We ran AK13 on CaHgF4 (space group P4/mmm) and found that its optical constant k at λ = 193 nm is 0.451, its n$_{avg}$ (long-wavelength limit, mean over directions) is 1.587 and its n$_e$ − n$_o$ is -0.021. When YSbO$_2$F$_2$ (space group P$\bar{4}$m2) is calculated with DFT (r2SCAN) (remark: doubtful: two programs disagree under PBEsol), the optical constant k at λ = 193 nm is 0.971. We ran r2SCAN+D3(BJ) on Na$_2$PbOTe (space group P4/mmm) (on the lattice of Na2CdOTe) (remark: doubtful) and found that its optical constant k at λ = 193 nm is 1.693. We ran DFT-PBEsol on Sr$_2$HfS$_4$ (space group I4/mmm) and found that its optical constant k at λ = 193 nm is 1.525. When CsAuO$_2$ (space group C2/m) is calculated with hybrid DFT (HSE06) (remark: doubtful: two programs disagree under PBEsol), the optical constant k at λ = 193 nm is 0.565.